At the r²SCAN+rVV10//rev-vdW-DF2 level, the reaction H2* → 2 H* on Mo(321) precovered with 2.4 acac per nm² (1.67 nm² cell, acac: acetylacetonate) (remark: the same calculation in rev-vdW-DF2 missed its lab check on clean surfaces' barriers; the clean surface's cell may differ in width) shows an ETS(covered) − ETS(clean), both relative to the gas phase of 0.13 eV.
According to r²SCAN+rVV10//rev-vdW-DF2, the acetylacetonate complex Ir(acac)(CO)₂* splitting into Ir(acac)(CO)* and CO* on Ir(111) precovered to 11.2 Al per nm² (1.61 nm² cell, acac: acetylacetonate) (remark: the same calculation in rev-vdW-DF2 missed its lab check on clean surfaces' barriers; the surface itself rearranges; the search may have missed a lower arrangement of the layer; a lower path, on which other bonds change too, may exist; DFT didn't follow the whole path; it binds differently on the clean surface) has an ETS(covered) − ETS(clean), both relative to the gas phase of -0.51 eV.